titanium (0001) on a sodium tantalate (010) substrate by r²SCAN+rVV10 (remark: the interface didn't stay intact; this method failed its lab check) → W<sub>sep</sub> 1.77 J/m^2, work of adhesion (limited to the metal's work of cohesion) 1.77 J/m^2, angle of contact 103 deg
I41md NbAs(001) on Pnma SrY2O4(001) by r²SCAN+rVV10 (remark: this method failed a lab check: work of separation) → W<sub>sep</sub> 0.92 J/m^2
P63/mmc NiAs(10-11) on Pnnm InS(100) by r²SCAN+rVV10 (remark: this method failed a lab check: work of separation) → W<sub>sep</sub> 0.54 J/m^2
CaGa<sub>4</sub>O<sub>7</sub> (20-1)/Ga<sub>4</sub>GeO<sub>8</sub> (20-1) by r²SCAN+rVV10 → W<sub>sep</sub> 0.59 J/m^2
potassium tetrachloroplatinate (111)/SiC<sub>2</sub>N<sub>4</sub> (110) by r²SCAN+rVV10 → W<sub>sep</sub> 0.19 J/m^2, shortest nearest-neighbor distance across the interface 2.89 Å
Ba<sub>2</sub>BiSbO<sub>6</sub> (01-12)/strontium titanate (100) by r²SCAN+rVV10 → W<sub>sep</sub> 1.48 J/m^2, interfacial dipole -0.58 eV
I41md NbP(001) on C2/m NbSb2(20-1) by r²SCAN+rVV10 (remark: the work of separation and contact potential missed their lab checks) → W<sub>sep</sub> 1.73 J/m^2, work function difference (film minus the substrate) -0.23 eV
Nb<sub>4</sub>N<sub>5</sub> (100)/palladium silicide (10-10) by r²SCAN+rVV10 → W<sub>sep</sub> 2.10 J/m^2, shortest nearest-neighbor distance across the interface 1.81 Å, work function difference (film minus the substrate) -1.44 eV